O vacancy with added NH near the a-Al2O3/a-SiO2 interface, 1.2 Å from interface 1 on the amorphous Al2O3 side | HSE06 hybrid DFT (remark: one site in one model; a metastable level; the passivant doesn't stay bonded at the defect; this method missed its lab check) | +2/+1 trap level above the valence band edge of amorphous Al2O3: 1.40 eV | +1/0 trap level above the valence band edge of amorphous Al2O3: 1.17 eV